## perovskite-structured SrZrO$_{3}$, (001) film at -1% biaxial strain, space group P21/m, pseudocubic axes a ≤ b, single domain at 0 K and fixed strain
r2SCAN+rVV10 with PBEsol's Born charges and ε∞ results
remark: not checked against measurements
effective out-of-plane k value over ±1 MV/cm: 36.4
induced out-of-plane polarisation at a field of 1 MV/cm: 3.13 μC cm⁻²
out-of-plane W$_{st}$ at 1 MV/cm: 1.55 J/cm³

## rutile TiO$_{2}$:Sc (3 Sc_Ti + 1 Sc_i per 12 f.u.), lowest arrangement found, stress-free, space group P1, the ideal rutile cell's axes a ≤ b, single domain at 0 K and fixed strain
LDA results
remark: the same calculation in r2SCAN+rVV10 missed its lab check; the rutile cell can't hold a distortion that may lower it; undoped rutile TiO2 comes out much too soft
secant permittivity along c between ±1 MV/cm: 62.6
polarization change ΔP from 0 to 1 MV/cm along the stiffer of the ±c directions: 4.97 μC cm⁻²
charged energy density at 1 MV/cm along c, in the less polarisable sense: 2.43 J/cm³
dielectric polarization induced by a c-axis bias of 1 MV/cm of the softer polarity: 5.93 μC cm⁻²
stored energy density W at E = 1 MV/cm (E ∥ c, softer sense): 3.09 J/cm³

## TiO$_{2}$ (anatase, 8 f.u.) with Sc on 2 of the Ti sites and Cl on 2 of the O sites, lowest arrangement found, stress-free, space group P1, the ideal anatase cell's axes a ≤ b, single domain at 0 K and fixed strain
PBEsol results
remark: the same calculation in r2SCAN+rVV10 missed its lab check
b-axis relative permittivity between −1 and +1 MV/cm: 38.1
b-axis induced polarization at E = 1 MV/cm (stiffer bias polarity): 3.28 μC cm⁻²
charged energy density for a b-axis field of 1 MV/cm with the dielectrically stiffer polarity: 1.61 J/cm³
induced polarization ΔP at E = 1 MV/cm in the more polarizable sense of b: 3.30 μC cm⁻²
energy storage density at 1 MV/cm along b, in the softer direction: 1.63 J/cm³

## superlattice of alternating (001) layers of anatase TiO$_{2}$ and SiO$_{2}$, 3 and 1 cation planes in turn, stress-free, space group C2, the ideal anatase cell's axes a ≤ b, single domain at 0 K and fixed strain
LDA results
remark: the same calculation in r2SCAN+rVV10 missed its lab check
effective dielectric permittivity across the layers for a field swing of ±1 MV/cm: 14.2
out-of-plane ΔP at E = 1 MV/cm: 1.17 μC cm⁻²
energy storage density at 1 MV/cm perpendicular to the layers: 0.58 J/cm³

## rocksalt-structured MgO/CaO superlattice with (110) interfaces, 1 and 1 cation planes in turn, stress-free, space group P4/mmm, pseudocubic axes a ≤ b, single domain at 0 K and fixed strain
LDA results
remark: not checked against measurements; r2SCAN+rVV10 misses the rise in permittivity seen in real (Be,Mg)O films
effective dielectric permittivity across the layers for a field swing of ±1 MV/cm: 29.0
out-of-plane ΔP at E = 1 MV/cm: 2.48 μC cm⁻²
energy storage density at 1 MV/cm perpendicular to the layers: 1.24 J/cm³

## anatase TiO2 with 1 Ta for Ti and 1 N for O in 16 formula units, lowest arrangement found, stress-free, space group Pm, the ideal anatase cell's axes a ≤ b, single domain at 0 K and fixed strain
LDA results
remark: the same calculation in r2SCAN+rVV10 missed its lab check
b-axis relative permittivity between −1 and +1 MV/cm: 55.5
b-axis induced polarization at E = 1 MV/cm (stiffer bias polarity): 4.82 μC cm⁻²
charged energy density for a b-axis field of 1 MV/cm with the dielectrically stiffer polarity: 2.40 J/cm³
induced polarization ΔP at E = 1 MV/cm in the more polarizable sense of b: 4.84 μC cm⁻²
energy storage density at 1 MV/cm along b, in the softer direction: 2.40 J/cm³

## perovskite CaTiO3, (110) film at 0% biaxial strain, space group P-1, pseudocubic axes a ≤ b, single domain at 0 K and fixed strain
PBEsol results
remark: the same calculation in r2SCAN+rVV10 missed its lab check; r2SCAN+rVV10 overestimates undoped CaTiO3's permittivity
effective out-of-plane k value over ±1 MV/cm: 223
induced out-of-plane polarisation at a field of 1 MV/cm: 19.65 μC cm⁻²
out-of-plane W$_{st}$ at 1 MV/cm: 6.36 J/cm³

## Ga/Cl co-substituted rutile TiO$_{2}$ (1 Ti-site Ga and 1 O-site Cl per 8 f.u.), lowest arrangement found, stress-free, space group Cm, the ideal rutile cell's axes a ≤ b, single domain at 0 K and fixed strain
r2SCAN+rVV10 with PBEsol's Born charges and ε∞ results
remark: this method missed its lab check; the cell is polar, so this may be a frozen ferroelectric's response; undoped rutile TiO2 comes out much too soft
b-axis relative permittivity between −1 and +1 MV/cm: 64.7
b-axis induced polarization at E = 1 MV/cm (stiffer bias polarity): 5.45 μC cm⁻²
charged energy density for a b-axis field of 1 MV/cm with the dielectrically stiffer polarity: 2.58 J/cm³
induced polarization ΔP at E = 1 MV/cm in the more polarizable sense of b: 5.82 μC cm⁻²
energy storage density at 1 MV/cm along b, in the softer direction: 2.80 J/cm³

## perovskite SrHfO$_{3}$ with 1 N and 1 F both substituting for O per 8 formula units, lowest arrangement found, stress-free, space group P1, pseudocubic axes a ≤ b ≤ c, single domain at 0 K and fixed strain
PBEsol results
remark: not checked against measurements
secant permittivity along c between ±1 MV/cm: 29.5
P$_{c}$(E$_{c}$ = 1 MV/cm) − P$_{c}$(0) for a field along c: 2.52 μC cm⁻²
energy stored per unit volume in a 1 MV/cm field parallel to c: 1.26 J/cm³

## TiO$_{2}$:In,Ta (rutile, 4 In_Ti + 4 Ta_Ti in 8 f.u.), lowest arrangement found, stress-free, space group P-421m, the ideal rutile cell's axes a ≤ b, single domain at 0 K and fixed strain
PBEsol results
remark: the same calculation in r2SCAN+rVV10 missed its lab check; undoped rutile TiO2 comes out much too soft
b-axis relative permittivity between −1 and +1 MV/cm: 33.5
electric-field-induced polarisation in the b direction under 1 MV/cm: 2.88 μC cm⁻²
charged energy density for a b-axis field of 1 MV/cm: 1.44 J/cm³

## TiO$_{2}$ in its rutile form, (100) film clamped to the lattice of SnO2, space group Pnn2, the ideal rutile cell's axes, single domain at 0 K and fixed strain
LDA results
remark: the same calculation in r2SCAN+rVV10 missed its lab check; the cell is polar, so this may be a frozen ferroelectric's response; undoped rutile TiO2 comes out much too soft
effective out-of-plane k value over ±1 MV/cm: 47.1
induced out-of-plane polarisation at a field of 1 MV/cm: 4.08 μC cm⁻²
out-of-plane W$_{st}$ at 1 MV/cm: 2.03 J/cm³

## rutile TiO2 with 1 N for O and 1 F for O in 8 formula units, lowest arrangement found, stress-free, space group Cm, the ideal rutile cell's axes a ≤ b, single domain at 0 K and fixed strain
r2SCAN+rVV10 with PBEsol's Born charges and ε∞ results
remark: this method missed its lab check; undoped rutile TiO2 comes out much too soft
secant permittivity along c between ±1 MV/cm: 145
polarization change ΔP from 0 to 1 MV/cm along the stiffer of the ±c directions: 12.43 μC cm⁻²
charged energy density at 1 MV/cm along c, in the less polarisable sense: 5.76 J/cm³
dielectric polarization induced by a c-axis bias of 1 MV/cm of the softer polarity: 13.14 μC cm⁻²
stored energy density W at E = 1 MV/cm (E ∥ c, softer sense): 6.23 J/cm³

## perovskite-structured SrTiO$_{3}$, (001) film at +1% biaxial strain, space group Ima2, pseudocubic axes a ≤ b, single domain at 0 K and fixed strain
PBEsol results
remark: the same calculation in r2SCAN+rVV10 missed its lab check; the cell is polar, so this may be a frozen ferroelectric's response; omits the quantum motion that keeps real SrTiO3 non-polar
effective out-of-plane k value over ±1 MV/cm: 160
induced out-of-plane polarisation at a field of 1 MV/cm: 14.06 μC cm⁻²
out-of-plane W$_{st}$ at 1 MV/cm: 5.81 J/cm³

## TiO$_{2}$ (anatase, 8 f.u.) with Al on 2 of the Ti sites and F on 2 of the O sites, lowest arrangement found, stress-free, space group P2221, the ideal anatase cell's axes a ≤ b, single domain at 0 K and fixed strain
r2SCAN+rVV10 with PBEsol's Born charges and ε∞ results
remark: this method missed its lab check
b-axis relative permittivity between −1 and +1 MV/cm: 36.8
electric-field-induced polarisation in the b direction under 1 MV/cm: 3.17 μC cm⁻²
charged energy density for a b-axis field of 1 MV/cm: 1.59 J/cm³

## TiO$_{2}$:In,P (rutile, 1 In_Ti + 1 P_Ti in 8 f.u.), lowest arrangement found, stress-free, space group Cm, the ideal rutile cell's axes a ≤ b, single domain at 0 K and fixed strain
PBEsol results
remark: the same calculation in r2SCAN+rVV10 missed its lab check; the field probably drives it into or near another form; the cell is polar, so this may be a frozen ferroelectric's response; undoped rutile TiO2 comes out much too soft
b-axis relative permittivity between −1 and +1 MV/cm: 166
b-axis induced polarization at E = 1 MV/cm (stiffer bias polarity): 9.75 μC cm⁻²
charged energy density for a b-axis field of 1 MV/cm with the dielectrically stiffer polarity: 4.47 J/cm³
induced polarization ΔP at E = 1 MV/cm in the more polarizable sense of b: 19.40 μC cm⁻²
energy storage density at 1 MV/cm along b, in the softer direction: 9.30 J/cm³

## Al/F co-substituted rutile TiO$_{2}$ (1 Ti-site Al and 1 O-site F per 8 f.u.), lowest arrangement found, stress-free, space group Cm, the ideal rutile cell's axes a ≤ b, single domain at 0 K and fixed strain
r2SCAN+rVV10 with PBEsol's Born charges and ε∞ results
remark: this method missed its lab check; undoped rutile TiO2 comes out much too soft
secant permittivity along c between ±1 MV/cm: 111
polarization change ΔP from 0 to 1 MV/cm along the stiffer of the ±c directions: 9.15 μC cm⁻²
charged energy density at 1 MV/cm along c, in the less polarisable sense: 4.33 J/cm³
dielectric polarization induced by a c-axis bias of 1 MV/cm of the softer polarity: 10.32 μC cm⁻²
stored energy density W at E = 1 MV/cm (E ∥ c, softer sense): 5.07 J/cm³

## anatase-type TiO$_{2}$, (001) film clamped to the lattice of SrVO3, space group I41/amd, the ideal anatase cell's axes a ≤ b, single domain at 0 K and fixed strain
LDA results
remark: the same calculation in r2SCAN+rVV10 missed its lab check
effective out-of-plane k value over ±1 MV/cm: 27.1
induced out-of-plane polarisation at a field of 1 MV/cm: 2.31 μC cm⁻²
out-of-plane W$_{st}$ at 1 MV/cm: 1.15 J/cm³

## TiO$_{2}$ (anatase, 8 f.u.) with Y on 2 of the Ti sites and F on 2 of the O sites, lowest arrangement found, stress-free, space group P-1, the ideal anatase cell's axes a ≤ b, single domain at 0 K and fixed strain
LDA results
remark: the same calculation in r2SCAN+rVV10 missed its lab check; the anatase cell is partly reconstructed
b-axis relative permittivity between −1 and +1 MV/cm: 56.6
electric-field-induced polarisation in the b direction under 1 MV/cm: 4.93 μC cm⁻²
charged energy density for a b-axis field of 1 MV/cm: 2.43 J/cm³

## anatase TiO$_{2}$ supercell of 8 formula units with 2 Sc and 2 Ta substituting for Ti, lowest arrangement found, stress-free, space group P-1, the ideal anatase cell's axes a ≤ b, single domain at 0 K and fixed strain
r2SCAN+rVV10 with PBEsol's Born charges and ε∞ results
remark: this method missed its lab check
a-axis large-signal dielectric constant κ for a ±1 MV/cm field swing: 49.4
a-axis polarisation induced by a field of 1 MV/cm: 4.29 μC cm⁻²
ESD at 1 MV/cm along a: 2.11 J/cm³

## perovskite-structured SmScO$_{3}$, stress-free, space group Pnma, pseudocubic axes a ≤ b ≤ c, single domain at 0 K and fixed strain
LDA results
remark: not checked against measurements
a-axis large-signal dielectric constant κ for a ±1 MV/cm field swing: 24.3
a-axis polarisation induced by a field of 1 MV/cm: 2.06 μC cm⁻²
ESD at 1 MV/cm along a: 1.03 J/cm³

## rutile TiO2 with 1 Pb for Ti and 2 Ta for Ti in 8 formula units, lowest arrangement found, stress-free, space group Cm, the ideal rutile cell's axes a ≤ b, single domain at 0 K and fixed strain
r2SCAN+rVV10 with PBEsol's Born charges and ε∞ results
remark: this method missed its lab check; the cell is polar, so this may be a frozen ferroelectric's response; undoped rutile TiO2 comes out much too soft
secant permittivity along c between ±1 MV/cm: 42.0
polarization change ΔP from 0 to 1 MV/cm along the stiffer of the ±c directions: 3.55 μC cm⁻²
charged energy density at 1 MV/cm along c, in the less polarisable sense: 1.76 J/cm³
dielectric polarization induced by a c-axis bias of 1 MV/cm of the softer polarity: 3.72 μC cm⁻²
stored energy density W at E = 1 MV/cm (E ∥ c, softer sense): 1.87 J/cm³

## a (111) superlattice of perovskite SrTiO3 and LaScO3, 1 and 1 cation planes in turn, stress-free, space group Pc, pseudocubic axes a ≤ b ≤ c, single domain at 0 K and fixed strain
PBEsol results
remark: the same calculation in r2SCAN+rVV10 missed its lab check; the cell is polar, so this may be a frozen ferroelectric's response; omits the quantum motion that keeps real SrTiO3 non-polar
effective dielectric permittivity across the layers for a field swing of ±1 MV/cm: 45.1
polarization induced by 1 MV/cm (normal to the layers, in the stiffer sense): 3.89 μC/cm²
energy density stored at 1 MV/cm (normal to the layers, in the stiffer sense): 1.93 J/cm³
polarization induced by 1 MV/cm (normal to the layers, in the softer sense): 3.92 μC/cm²
energy density stored at 1 MV/cm (normal to the layers, in the softer sense): 1.95 J/cm³

## rutile TiO$_{2}$ with 1 Ti replaced by Bi and 1 interstitial hydrogen in a supercell of 8 formula units, lowest arrangement found, stress-free, space group P1, the ideal rutile cell's axes a ≤ b, single domain at 0 K and fixed strain
r2SCAN+rVV10 with PBEsol's Born charges and ε∞ results
remark: this method missed its lab check; the cell is polar, so this may be a frozen ferroelectric's response; undoped rutile TiO2 comes out much too soft
secant permittivity along c between ±1 MV/cm: 71.0
polarization change ΔP from 0 to 1 MV/cm along the stiffer of the ±c directions: 6.14 μC cm⁻²
charged energy density at 1 MV/cm along c, in the less polarisable sense: 3.04 J/cm³
dielectric polarization induced by a c-axis bias of 1 MV/cm of the softer polarity: 6.25 μC cm⁻²
stored energy density W at E = 1 MV/cm (E ∥ c, softer sense): 3.12 J/cm³

## anatase-type TiO$_{2}$ containing 1 interstitial Li and 1 Ti-site Ga for every 16 formula units, lowest arrangement found, stress-free, space group C2, the ideal anatase cell's axes a ≤ b, single domain at 0 K and fixed strain
LDA results
remark: the same calculation in r2SCAN+rVV10 missed its lab check
b-axis relative permittivity between −1 and +1 MV/cm: 52.4
b-axis induced polarization at E = 1 MV/cm (stiffer bias polarity): 4.54 μC cm⁻²
charged energy density for a b-axis field of 1 MV/cm with the dielectrically stiffer polarity: 2.26 J/cm³
induced polarization ΔP at E = 1 MV/cm in the more polarizable sense of b: 4.57 μC cm⁻²
energy storage density at 1 MV/cm along b, in the softer direction: 2.28 J/cm³

## anatase-type TiO$_{2}$, (112) film at +0.5% biaxial strain, space group C2/c, the ideal anatase cell's axes a ≤ b, single domain at 0 K and fixed strain
LDA results
remark: the same calculation in r2SCAN+rVV10 missed its lab check
effective out-of-plane k value over ±1 MV/cm: 45.9
induced out-of-plane polarisation at a field of 1 MV/cm: 3.97 μC cm⁻²
out-of-plane W$_{st}$ at 1 MV/cm: 1.97 J/cm³

## TiO$_{2}$:Al,Ta (rutile, 1 Al_Ti + 1 Ta_Ti in 8 f.u.), lowest arrangement found, (001) film at 0% biaxial strain, space group Cm, the ideal rutile cell's axes a ≤ b, single domain at 0 K and fixed strain
r2SCAN+rVV10 with PBEsol's Born charges and ε∞ results
remark: this method missed its lab check; the cell is polar, so this may be a frozen ferroelectric's response; undoped rutile TiO2 comes out much too soft
effective out-of-plane k value over ±1 MV/cm: 91.6
induced out-of-plane polarisation at a field of 1 MV/cm, in the stiffer sense: 7.97 μC cm⁻²
stored energy density at an out-of-plane field of 1 MV/cm in the stiffer direction: 3.97 J/cm³

## TiO$_{2}$ (anatase, 8 f.u.) with In on 1 of the Ti sites and Cl on 1 of the O sites, lowest arrangement found, stress-free, space group P1, the ideal anatase cell's axes a ≤ b, single domain at 0 K and fixed strain
LDA results
remark: the same calculation in r2SCAN+rVV10 missed its lab check; functionals give different forms of the anatase cell; functionals disagree on how polar it is; the cell is polar, so this may be a frozen ferroelectric's response; one mode may be slightly unstable
a-axis large-signal dielectric constant κ for a ±1 MV/cm field swing: 55.6
a-axis polarisation induced by a field of 1 MV/cm in the less polarisable sense: 4.73 μC cm⁻²
W$_{st}$ (1 MV/cm, E ∥ a, stiffer sense): 2.26 J/cm³
a-axis polarisation induced by a field of 1 MV/cm in the more polarisable sense: 4.95 μC cm⁻²
stored energy density at 1 MV/cm along a (softer field polarity): 2.38 J/cm³

## RP-type layered perovskite Sr$_{2}$TiO$_{4}$, (001) film at -1% biaxial strain, space group I4/mmm, the ideal Ruddlesden-Popper cell's axes a ≤ b, single domain at 0 K and fixed strain
r2SCAN+rVV10 with PBEsol's Born charges and ε∞ results
remark: this method missed its lab check
effective out-of-plane k value over ±1 MV/cm: 20.1
induced out-of-plane polarisation at a field of 1 MV/cm: 1.69 μC cm⁻²
out-of-plane W$_{st}$ at 1 MV/cm: 0.85 J/cm³

## rutile TiO2 with 4 Ga for Ti and 4 Ta for Ti in 8 formula units, lowest arrangement found, stress-free, space group P-421m, the ideal rutile cell's axes a ≤ b, single domain at 0 K and fixed strain
LDA results
remark: the same calculation in r2SCAN+rVV10 missed its lab check; undoped rutile TiO2 comes out much too soft
b-axis relative permittivity between −1 and +1 MV/cm: 33.9
electric-field-induced polarisation in the b direction under 1 MV/cm: 2.91 μC cm⁻²
charged energy density for a b-axis field of 1 MV/cm: 1.46 J/cm³

## rutile-type TiO$_{2}$–ZrO$_{2}$ superlattice with (001) interfaces, 2 and 2 cation planes in turn, stress-free, space group I-4, the ideal rutile cell's axes a ≤ b, single domain at 0 K and fixed strain
r2SCAN+rVV10 with PBEsol's Born charges and ε∞ results
remark: this method missed its lab check; undoped rutile TiO2 comes out much too soft
effective dielectric permittivity across the layers for a field swing of ±1 MV/cm: 61.7
out-of-plane ΔP at E = 1 MV/cm: 5.37 μC cm⁻²
energy storage density at 1 MV/cm perpendicular to the layers: 2.68 J/cm³

## RP-type layered perovskite Ca$_{2}$TiO$_{4}$, (001) film at 0% biaxial strain, space group Pbca, the ideal Ruddlesden-Popper cell's axes a ≤ b, single domain at 0 K and fixed strain
PBEsol results
remark: the same calculation in r2SCAN+rVV10 missed its lab check
effective out-of-plane k value over ±1 MV/cm: 18.6
induced out-of-plane polarisation at a field of 1 MV/cm: 1.56 μC cm⁻²
out-of-plane W$_{st}$ at 1 MV/cm: 0.78 J/cm³

## perovskite-type SrTiO$_{3}$ in which calcium replaces 4 of the strontium atoms in 8 formula units, one quasi-random cell, (001) film clamped to the lattice of SrVO3, space group Pm, pseudocubic axes a ≤ b, single domain at 0 K and fixed strain
PBEsol results
remark: the same calculation in r2SCAN+rVV10 missed its lab check; the perovskite cell's tilts and polarity may come from its cation order; for one orientation of the dopants; the cell is polar, so this may be a frozen ferroelectric's response; omits the quantum motion that keeps real SrTiO3 non-polar
effective out-of-plane k value over ±1 MV/cm: 52.8
induced out-of-plane polarisation at a field of 1 MV/cm, in the stiffer sense: 3.94 μC cm⁻²
stored energy density at an out-of-plane field of 1 MV/cm in the stiffer direction: 1.88 J/cm³